With RPBE//rev-vdW-DF2, we obtain for OCCHCO adsorbed on Ru(10-11) (remark: the same calculation in rev-vdW-DF2 missed its lab check) a formation energy w.r.t. H₂O(g) + CH₄(g) + H₂(g) of 4.39 eV.
Calculations on NH₂ adsorbed on C₆H₆-precovered Mo(110) with 1.1 C₆H₆ per nm² (1.75 nm² surface supercell) with r2SCAN+rVV10//rev-vdW-DF2 (remark: the same calculation in rev-vdW-DF2 missed its lab check on clean surfaces) yield an E_form using NH₃ gas and H₂ gas as references of -1.23 eV.
Calculations on low-density amorphous InGaZnO₄ (mass density 4.75 g/cm³) containing an O_i defect (at a site where it rests at charge 0 as a peroxide ion, with O bonded to Ga at 1.94 Å, Zn at 2.21 Å, and O bonded to Ga at 2.05 Å, In at 2.21 Å, Fermi level at the conduction band minimum, against ½O2) with HSE06 hybrid DFT (remark: a learned potential made the glass; not checked against measurements, and a related check on crystals missed; a single hole may be bound too weakly; one site in one model; includes a lasting rearrangement of the glass) yield an energy of formation for charge state -1 of -0.39 eV.
Calculations on SiBr2N(CH3)2 adsorbed on Si-terminated C49-TiSi2(021) (axes a < c < b) with optB88-vdW//rev-vdW-DF2 (remark: the same calculation in rev-vdW-DF2 missed its lab check; some starts fell apart, so it may be short-lived) yield a formation energy relative to CH₄(g), NH₃(g), SiH₄(g), HBr(g) and H₂(g) of -1.45 eV.
Calculations on CHC(CF3)O adsorbed on Rh(111) with rev-vdW-DF2 (remark: this method missed its lab check) yield a formation energy w.r.t. CH₄(g) + H₂O(g) + HF(g) + H₂(g) of 4.65 eV.
With optB88-vdW//rev-vdW-DF2, we obtain for IrF on Si-precovered Ir(111) (16.5 Si/nm²) (1.03 nm² surface supercell) (remark: the same calculation in rev-vdW-DF2 missed its lab check on clean surfaces; the surface itself rearranges; the layer rearranges into a lower form than its reference; the layer is metastable) a formation energy relative to Ir(s), HF(g) and H₂(g) of -1.08 eV and a shift in adsorption energy vs. the clean surface (positive if weaker) of -1.65 eV.